| compound | symmetry | case | method | vacuum work function [eV] |
|---|---|---|---|---|
| Pd<sub>8</sub>W(110) | #139 | 11.6 Å thick film | SG4 | 4.71 |
| VMo2 | Cmcm | (010) surface, 13.0 Å film | r2SCAN+D3(BJ) | 4.59 |